When OsSi (Pm-3m) is measured, a = 2.963 Å (CsCl type) and the density is 13.98 g/cm³ (CsCl type). At the DFT (PBEsol) level, CsCl-type osmium monosilicide shows a lattice constant a of 2.938 Å, a density ρ of 14.29 g/cm³, an average distance from each atom to its closest neighbor of 2.545 Å and a mean interatomic distance between osmium and its 8 nearest neighbouring atoms of 2.545 Å. Experimentally, MgPd (Pm-3m) has a = 3.17 Å (B2). At the DFT (PBEsol) level, B2 MgPd shows a lattice constant a of 3.142 Å, a density ρ of 7.001 g/cm³ and an average distance from each atom to its closest neighbor of 2.721 Å. Experimentally, unstrained CdS (P63mc) has a = 4.137, c = 6.716 Å (300 K) and a density of 4.82 g/cm³ (300 K). At the DFT (PBEsol) level, greenockite (cadmium sulfide) (+0.5% biaxial strain in the (0001) plane) shows a lattice constant a of 4.150 Å, a unit cell dimension c of 6.689 Å, a density ρ of 4.808 g/cm³, an average distance from each atom to its closest neighbor of 2.530 Å, a minimum distance from Cd to its nearest neighbors of 2.530 Å and a longest Cd–neighbour distance in the first coordination sphere of 2.533 Å. When unstrained AlAs (cubic, F-43m) is measured, the density is 3.76 g/cm³ (300 K). When unstrained AlAs (zincblende, F-43m) is measured, a = 5.661 Å (298 K). At the DFT (PBEsol) level, zinc-blende AlAs [F-43m] (+0.5% uniaxial strain along [111]) shows a lattice constant a of 5.679 Å, a density ρ of 3.695 g/cm³, an average distance from each atom to its closest neighbor of 2.458 Å, a minimum distance from As to its nearest neighbors of 2.458 Å, a longest As–neighbour distance in the first coordination sphere of 2.463 Å and a mean ε_trans of -0.106 %.